{"compound": "MgTiPt6", "space_group": "P4/mmm", "method": "LAK", "density of states within about 0.2 eV of the Fermi level [states/eV per atom]": 0.621}
{"compound": "AgZnIn2", "space_group": "R-3m", "system": "under biaxial strain of +2.4% in the (0001) plane", "method": "PBEsol", "density of states within about 0.2 eV of the Fermi level [states/eV per atom]": 0.331, "energy relative to the unstrained cell [meV/atom]": 5.436, "mean in-plane stress, positive in tension [GPa]": 1.607}
{"compound": "MnCo3Al2", "space_group": "P4/mmm", "method": "SCAN", "density of states within about 0.2 eV of the Fermi level [states/eV per atom]": 0.488, "spin polarisation near the Fermi level [%]": 57.90, "largest spin moment on one atom [μB]": 2.849}
{"compound": "ReB3 (rhenium triboride)", "space_group": "R-3m", "method": "PBEsol", "density of states within about 0.2 eV of the Fermi level [states/eV per atom]": 0.329}
{"compound": "WNb2S4Se2", "space_group": "P3m1", "system": "(0001) in-plane biaxial strain of +4.5%, no out-of-plane cell relaxation", "method": "GFN1-xTB (tight binding)", "remark": "doubtful: it relaxed to a cell whose proportions differ from the given one's by over 8%", "density of states within about 0.2 eV of the Fermi level [states/eV per atom]": 1.103, "energy relative to the unstrained cell [meV/atom]": 34.13, "mean in-plane stress, positive in tension [GPa]": 6.245}
{"compound": "CaRuCuSi2", "space_group": "I-4m2", "system": "under biaxial strain of -0.5% in the (001) plane", "method": "WC+SOC", "density of states within about 0.2 eV of the Fermi level [states/eV per atom]": 0.548}
{"compound": "CoRhNiAg", "space_group": "Cmm2", "method": "optPBE-vdW", "density of states within about 0.2 eV of the Fermi level [states/eV per atom]": 1.370, "mean Fermi velocity [10⁵ m/s]": 2.394, "spin polarisation near the Fermi level [%]": -54.82, "largest spin moment on one atom [μB]": 1.791}
{"compound": "NbPt", "space_group": "Pmma", "system": "+3% shear strain between [001] and [100]", "method": "r2SCAN", "density of states within about 0.2 eV of the Fermi level [states/eV per atom]": 0.825, "mean Fermi velocity [10⁵ m/s]": 4.126, "energy relative to the unstrained cell [meV/atom]": 4.787, "shear stress [GPa]": 3.178}
{"compound": "Zn5Al2", "space_group": "I4/mmm", "system": "at 2.5 GPa", "method": "r2SCAN+SOC", "density of states within about 0.2 eV of the Fermi level [states/eV per atom]": 0.241}
{"compound": "ZrNi2In5", "space_group": "I4/mmm", "system": "+1.5% biaxial strain in the (001) plane", "method": "LAK", "density of states within about 0.2 eV of the Fermi level [states/eV per atom]": 0.367}
{"compound": "V4WIr5", "space_group": "P4/mmm", "method": "optB88-vdW", "density of states within about 0.2 eV of the Fermi level [states/eV per atom]": 0.996}
{"compound": "Cu4LiAl", "space_group": "C2/m", "system": "under uniaxial strain of +1% in the [001] direction", "method": "PBEsol", "density of states within about 0.2 eV of the Fermi level [states/eV per atom]": 0.292, "energy relative to the unstrained cell [meV/atom]": 0.410, "uniaxial stress, positive in tension [GPa]": 1.038}